First-principles data

At the DFT-r2SCAN level, ZrPtH (No. 129) shows a Vzz(Zr) of 1.42 ×10²¹ V/m², a quadrupole asymmetry parameter for zirconium of 0.00, an absolute value of the nuclear quadrupole coupling constant of zirconium of 6.03 MHz, a maximum zirconium nuclear quadrupole resonance (NQR) frequency of 1.81 MHz and a Vzz(H) of -0.01 ×10²¹ V/m². At the DFT-r2SCAN level, Na6PdAu2 (R-3m) shows an intraband plasma frequency of 3.96 eV, an RMS Fermi velocity of 6.51 ×10⁵ m/s, a bulk resistivity × electron mean free path of 21.9 ×10⁻¹⁶ Ω m², a lowest Drude plasma frequency of 3.36 eV, a largest principal plasma frequency of 4.94 eV and a resistivity scaling figure of merit ρλ for the best axis of 13.9 ×10⁻¹⁶ Ω m². At the r2SCAN+rVV10 level, Tl3Er2ScTe6 (C2/m) shows an electron effective mass m* of 0.72 m0. At the DFT-r2SCAN level, LaCo2Al (No. 194) shows a DOS(EF) of 0.59 per eV per atom. At the DFT-r2SCAN level, Sr13Si14O (C2/m) shows a Vzz(O) of -3.78 ×10²¹ V/m², a quadrupole asymmetry parameter for oxygen of 0.68, an absolute value of the nuclear quadrupole coupling constant of oxygen of 2.34 MHz and a maximum oxygen nuclear quadrupole resonance (NQR) frequency of 0.653 MHz. According to r2SCAN+rVV10, PbTiOF4 (No. 57) has a per-atom electron population of the occupied O(2p) states of 4.8, a mean energy of the filled oxygen 2p states measured from the valence band edge of -1.53 eV, a per-atom electron population of the occupied F(2p) states of 5.6 and a mean energy of the filled fluorine 2p states measured from the valence band edge of -2.53 eV. At the DFT-r2SCAN level, ordered Zr0.5Ti0.5Zn3 (No. 187) shows an absolute value of the nuclear quadrupole coupling constant of titanium of 8.60 MHz and a maximum titanium nuclear quadrupole resonance (NQR) frequency of 1.84 MHz. According to DFT-r2SCAN, YGeF7 (No. 14) has a m*h,b of 10 m0. At the DFT-r2SCAN level, Mn2Pd9Bi (No. 123) (remark: metallic, and in good metals electrons carry most of the heat) shows a K/μ of 3.13, a longitudinal acoustic velocity of 4.42 km s⁻¹, a transverse sound velocity of 2.09 km s⁻¹, an average sound velocity of 2.35 km s⁻¹, a Debye temperature TD of 280 K and a κ_min of 0.77 W/(m K). At the DFT-r2SCAN level, LaZnGa2 (No. 62) shows a formation energy from the elements of -0.64 eV atom⁻¹. At the DFT-r2SCAN level, Gd2Pd2In (P4/mbm) shows a mean Bader atomic volume of gadolinium of 17.9 Å^3, a mean Bader atomic volume of palladium of 24.4 Å^3 and a mean Bader atomic volume of indium of 27.7 Å^3. At the DFT-r2SCAN level, Cu2CoGa (P4/mmm) shows a (ρλ)_max (worst transport axis) of 13.5 ×10⁻¹⁶ Ω m² and a current spin polarization of 81 %. At the DFT-r2SCAN level, Zr3TaRu4 (No. 166) shows an ε1 at 633 nm of 7.3 and an imaginary relative permittivity (2nk) at 633 nm of 23. At the DFT-r2SCAN level, TaV6Mo2 (No. 12) shows a rigidity modulus of 52.3 GPa, a Young's modulus of 144 GPa, a ν of 0.38, a ρ_calc of 8.72 g/cm^3, a bulk modulus under hydrostatic loading of 196 GPa and a universal anisotropic index of 1.0. According to DFT-r2SCAN, Y3Mg2Pd4 (No. 12) has an intraband plasma frequency of 3.44 eV, an RMS Fermi velocity of 4.53 ×10⁵ m/s, a bulk resistivity × electron mean free path of 20.0 ×10⁻¹⁶ Ω m², a lowest Drude plasma frequency of 2.45 eV, a largest principal plasma frequency of 4.22 eV and a resistivity scaling figure of merit ρλ for the best axis of 14.3 ×10⁻¹⁶ Ω m². According to DFT-r2SCAN, YScGa6 (No. 123) has a Vzz(Y) of 1.53 ×10²¹ V/m², a quadrupole asymmetry parameter for yttrium of 0.00, a Vzz(Sc) of -0.77 ×10²¹ V/m², a quadrupole asymmetry parameter for scandium of 0.00, an absolute value of the nuclear quadrupole coupling constant of scandium of 4.11 MHz and a maximum scandium nuclear quadrupole resonance (NQR) frequency of 0.882 MHz.